DFT results

## NbS2Br2, Te substituting for Br in a sheet, 1 in 12
sX-LDA results
remark: doubtful
electron affinity: 5.04 eV

## Ru2RhAl3 (P-3m1), (10-10) surface, 18.2 Å film
HSE12s results
average DOS within approximately ±0.2 eV of the Fermi level: 0.278 states/eV per atom